When γ-PbGe$_{4}$O$_{9}$ is calculated with DFT-r2SCAN, the shortest Ge–O bond length is 1.73 Å and the shortest Pb–O bond length is 2.46 Å.
When CaPb$_{2}$WO$_{6}$ (space group P2$_{1}$/c) is calculated with DFT-r2SCAN, the shortest W–O bond length is 1.93 Å, the shortest Ca–O bond length is 2.32 Å and the shortest Pb–O bond length is 2.49 Å.
When Ba5In (space group P4/mmm) is calculated with DFT-r2SCAN, the shortest Ba–In bond length is 3.65 Å and the d$_{NN}$(Ba–Ba) is 4.10 Å.
When La2US5 (space group No. 62) is calculated with DFT-r2SCAN, the shortest U–S bond length is 2.69 Å and the shortest La–S bond length is 2.97 Å.